First-principles data

| Formula | Symmetry | Functional | Result |
|---|---|---|---|
| I₆SrTh | C2/c | r2SCAN+rVV10 | volume 47.2 A^3/atom |
| Co₂Sc₃Zr | Pmc2₁ | r2SCAN meta-GGA | Drude plasma energy ħΩ_p 2.22 eV; rms Fermi velocity ⟨v_F²⟩^(1/2) 1.96 ×10⁵ m/s; λ × ρ_0 21.2 ×10⁻¹⁶ Ω m²; smallest intraband plasma frequency 1.75 eV; maximum plasma energy ħω_p 2.92 eV; ρ_0λ along the best axis 12.0 ×10⁻¹⁶ Ω m² |